the HgZn4Se2Te3(11-20) surface [#160] (8.5 Å film) was studied in DFT-HSE06, where its calculated direct gap Eg,dir equals 2.199 eV.

A two-dimensional (2D) nanosheet of TlCuS [#129] (1 layer) was studied in HSEsol, where its calculated direct gap Eg,dir equals 1.623 eV.

the SnGeSeTe(010) surface [#160] (4.2 Å film) was studied in HISS, where its calculated direct gap Eg,dir equals 1.580 eV.

Within DFT-HSE06, CaPSe3 [#14] is found to have a calculated direct gap Eg,dir of 3.130 eV.

the Mg2Zn3S5(100) surface [#44] (3.9 Å film) was studied in DFT (LDA), where its calculated direct gap Eg,dir equals 3.067 eV.

Within r2SCAN+D4, the (010) surface of CdHg4SSe4 [Imm2] (6.5 Å film) is found to have a calculated direct gap Eg,dir of 0.869 eV.

TlTaF6 [#166] was studied in DFT-HSE06, where its calculated direct gap Eg,dir equals 6.327 eV and its hole effective mass (harmonic mean over directions) equals 1.431 m₀.

Within HSE12s, the Hf2ZrSiC4(11-20) surface [#156] (3.5 Å film) is found to have a calculated direct gap Eg,dir of 1.528 eV.

The (100) surface of KHI2 [I4/mcm] (3.9 Å film) was studied in DFT-r2SCAN, where its calculated direct gap Eg,dir equals 4.705 eV.

A two-dimensional (2D) nanosheet of B2S2O9 [#5] (1 layer) was studied in DFT (LDA), where its calculated direct gap Eg,dir equals 7.920 eV.

Within DFT-HSE06, the CsVCl6(110) surface [#216] (7.1 Å film) is found to have a calculated direct gap Eg,dir of 2.216 eV.

Within PBEsol+D3(BJ), the KAgSe(100) surface [#129] (13.3 Å film) is found to have a calculated direct gap Eg,dir of 0.617 eV.

the BiSO(100) surface [#139] (3.9 Å film) was studied in DFT-PBEsol, where its calculated direct gap Eg,dir equals 1.708 eV.

The (010) surface of Cd2HgZn2S5 [Cm] (6.0 Å film) was studied in r2SCAN+D3(BJ)-ATM, where its calculated direct gap Eg,dir equals 2.061 eV.

Within DFT-HSE06, the CdZn2S2Se(10-10) surface [#186] (6.8 Å film) is found to have a calculated direct gap Eg,dir of 2.802 eV.

Cu2CdSiS2Te2 [#42] was studied in DFT (LDA), where its calculated direct gap Eg,dir equals 0.228 eV.